formula; space group; case; functional; remark; result
LiIO3; P3; Si substituting for I, 1 in 6; DFT (r2SCAN); -; substitution energy E_sub -3.8 eV
VCrF6; R-3; -; hybrid DFT (HSE06); -; theoretical E_gap 3.7 eV
Sn2W2S4Te3Se; P3m1; -; rVV10; doubtful: the cell and its end members may not have kept one structure; mixing enthalpy with respect to P3m1 SnWS2Se2 and P3m1 SnWS2Te2 28.84 meV atom⁻¹
Sn3GeHfSiN8; Pm; -; GLLB-SC; doubtful; direction-averaged hole mass m_h (harmonic mean) 1.824 m_0